{"compound": "karrooite (MgO₅Ti₂)", "space_group": "Cmcm", "method": "DFT-LDA", "theoretical smallest direct gap [eV]": 2.883, "experimental value": "band gap = 3.4 eV (pseudobrookite)"}
{"compound": "cubic CdF₆Zr", "space_group": "Fm3̄m", "system": "at p = 16 GPa", "method": "WC", "mean atomic volume [Å3/atom]": 16}
{"compound": "rhombohedral GdH₆Rh", "space_group": "R3̄m", "method": "SevenNet-0 (machine-learned potential)", "elastic constant C44 [GPa]": 14.93, "polycrystalline Poisson's ratio ν (Hill average)": 0.371, "vL (polycrystal) [km/s]": 3.786, "speed of sound (shear waves, polycrystal) [km/s]": 1.714, "ΘD (elastic) [K]": 276.7}
{"compound": "monoclinic Cd₃MgTi₈", "space_group": "C2/m", "method": "DFT (PBEsol)", "ρ_calc [g/cm3]": 5.822, "mean nearest-neighbor separation [angstrom]": 2.794, "a-axis lattice constant [angstrom]": 7.951, "lattice constant b [angstrom]": 7.971, "lattice constant c [angstrom]": 6.990, "conventional unit-cell parameter β [deg]": 106.5}
{"compound": "monoclinic IrMn₅", "space_group": "C2/m", "method": "DFT (PBEsol)", "remark": "not the ground state", "mean atomic volume [Å3/atom]": 11}
{"compound": "tetragonal AgCd", "space_group": "I4₁/amd", "method": "MS1", "remark": "doubtful", "average electron speed at the Fermi level [10⁵ m/s]": 13.15}
{"compound": "orthorhombic GeSc", "space_group": "Cmcm", "system": "+3% [001]/[100] shear strain", "method": "HISS", "theoretical E_gap [eV]": 0.0}
{"compound": "monoclinic BeHgS₂", "space_group": "Cm", "method": "PBEsol+U", "theoretical E_gap [eV]": 1.1}
{"compound": "monoclinic Bi₂BrClMg₂S₄", "space_group": "Cm", "method": "HSE06 hybrid DFT", "remark": "without LO-TO splitting", "highest-frequency Γ mode without LO–TO splitting [cm⁻¹]": 328}
{"compound": "rhombohedral F₆MnPb", "space_group": "R3̄", "method": "HSE06 hybrid DFT", "harmonic mean of the directional hole effective masses [m0]": 0.868, "largest atomic spin magnetic moment [μ_B]": 2.672}
{"compound": "NbIrCo2", "space_group": "P4/mmm", "system": "-1.6% biaxial strain in the (110) plane", "method": "r2SCAN+rVV10", "density of states within about 0.2 eV of the Fermi energy [states/eV per atom]": 0.688, "average electron speed at the Fermi level [10⁵ m/s]": 3.438, "strain energy [meV/atom]": 12.36, "direction-averaged in-plane stress σip (positive for tension) [GPa]": -9.686}
{"compound": "Ni5Tl", "space_group": "Cmmm", "method": "PET-OMat-S (machine-learned potential)", "formation enthalpy [eV atom⁻¹]": 0.2}